Calculated properties

Formula, Space group, Case, Theory, Remark, Result, measured
FeNiGe2, Pmn21, "(010) surface, 16.4 Å film", GGA-PBEsol, doubtful, WF 4.85 eV, -
LaSrI₄, -, "slab model of the (001) surface, about 9 Å thick, with Se for the outermost I", GGA-PBE, -, mean nearest-neighbour distance 3.154 Å; out-of-plane distance between the outermost atoms 8.107 Å; substituent–host nearest-neighbor distance in the film 2.716 Å, -
BiSb3S2Te4, Cm, "(010) surface, 8.3 Å film", GGA-PBE, -, surface energy σ 0.22 J m⁻², -
AlInCO(112̄0) surface, No. 156, 6.8 Å film, MACE-MPA-0 (machine-learned potential), -, surface energy σ 0.91 J m⁻², -
CaSi₂, -, "slab model of the (112̄0) surface, about 8 Å thick", GGA-PBE, -, DOS within ~0.2 eV of E_F 0.337 states/eV per atom, -
SnIn(101̄0) surface, No. 194, 15.9 Å film, revPBE, doubtful: it includes the strain energy of another functional's geometry, surface energy σ 0.33 J m⁻², -
Sn3SiGe2, Imm2, -, GFN1-xTB (tight binding), -, polycrystalline longitudinal sound velocity 4.212 km s⁻¹; transverse acoustic velocity v_T in polycrystalline form 1.977 km s⁻¹; θ_D^el 217.8 K, -
ordered NiGe₀.₅Si₀.₅, No. 26, -, DFT-LDA, -, mean atomic volume 12.2 Å3/atom, -
Al₂GaP₃(0 1 0) surface, No. 44, 5.8 Å film, HSE06@PBE, -, electron affinity χ 4.79 eV, -
CrW₄, No. 166, -, PET-OMat-S (machine-learned potential), without LO-TO splitting, highest Γ-point phonon frequency 253 1/cm, -
MoW₃S₆Se₂, No. 8, "2D form, 1 layer", SevenNet-l3i5+D3(BJ) (machine-learned potential), -, cleavage energy 0.56 J m⁻², -
Al₃In₂As₄Sb(112̄0) surface, No. 160, 4.2 Å film, GGA-PBEsol, -, calculated bandgap 1.62 eV, -
Fe₃Re, -, "slab model of the (0001) surface, about 10 Å thick ({0001} on the underlying hexagonal axes), with Ru for the outermost Fe", GGA-PBEsol, doubtful, WF 5.31 eV, -
SnIn₆(1 0 0) surface, No. 12, 11.2 Å film, r²SCAN, -, DOS within ~0.2 eV of E_F 0.534 states/eV per atom, -
ordered HgS₀.₅Te₀.₅(112̄0) surface, No. 160, 8.8 Å film, AM05, -, electron affinity χ 4.12 eV, -
AlCl₃, No. 12, "2D form, 5 layers", PBE+D3(BJ), -, mean nearest-neighbour distance 2.330 Å; out-of-plane distance between the outermost atoms 26.16 Å; average spacing between adjacent layers 5.871 Å, -
AlTaO4, C2/m, "(001) surface, 18.6 Å film", PBE0@PBE, -, ionization energy 8.53 eV, -
SnGeSi₂O₈, No. 1, -, GGA-PBEsol, -, mean atomic volume 17.8 Å3/atom, -
TiO2(B), C2/m, "(100) surface, 5.8 Å film", SCAN, doubtful: it includes the strain energy of another functional's geometry, surface energy σ 0.59 J m⁻², "TiO2 (rutile, P42/mnm): mean surface energy 2.2 J/m² (surface enthalpy)"
L12 Au₃Ni(1 1 1) surface, No. 221, 6.8 Å film, PET-OMAD-S (machine-learned potential), -, surface energy σ 1.18 J m⁻², -
TiSn2S5Se, P3m1, "Cl substituting for S (site 2 of 5), 1 in 20", PBE+D3(BJ), -, calculated highest occupied to lowest unoccupied eigenvalue gap 0.000 eV, -
Ti₃Te₄, No. 12, -, PET-OMat-S (machine-learned potential), -, mean atomic volume 24.4 Å3/atom, -
RbAsF₆(112̄0) surface, No. 148, 7.8 Å film, HSE03, -, ionization energy 11.09 eV, -
MnEuO₂, No. 166, -, GGA-PBE, not the ground state, average Fermi velocity 1.343 10⁵ m/s; largest single-site spin moment (m_max) 6.465 μB, -